Simulation summary

crystal & symmetry & functional & result \\
\hline
Sr$_{2}$TeF$_{2}$ & P-3m1 & r2SCAN & volume 24.5 Å³/atom \\
MnCa$_{2}$F$_{6}$ & P-3m1 & r²SCAN+U & energy of formation -3.81 eV/atom \\